Simulation summary

r²SCAN predicts that Co-Al-P metallic glass (16 at.% Al and 16 at.% P, balance Co) (remark: a learned potential made the glass) has a density of 7.249 g/cm³, a mean coordination of 12.1, a mean bond length of 2.513 Å and a formation energy of -0.181 eV/atom.